Computed values

compound  system  method  remark  log10 of the uptake rate on oxidised Cu over that on SiO2 (250 °C)
Cu2O(100) with 5.6 bridging OH per nm² (a model of copper's native oxide) versus amorphous SiO2 with 4.1 OH per nm²  initial uptake of MoCl5 after the inhibitor bis(dimethylamino)dimethylsilane (100 Pa; a layer with a one-molecule gap in each cell wherever it stays), precursor at 10 Pa  transition-state theory on HSE06-D3(BJ)//r²SCAN+rVV10 (no better than guessing on published processes)  r2SCAN+rVV10 missed its lab check on sticking probabilities; first steps on ideal surfaces, not a film's selectivity; one patch of a glass that a learned potential made; the slab has a lower form; this approach missed its lab check on selectivity; uptake on oxidised Cu may be too high  5.3